First-principles data

SnSe, doped with 10^19.7 cm⁻³ Ag, grown at 700 °C with anion share 0.9 by VASP (PBEsol with hybrid band edges) (remark: in holes, at the solubility limit) → log10 of the doping limit per cm³ 19.77
Hg3UCl12 (space group P-31m) by HSE06+D3 → magnetic moment 0.00 μB per atom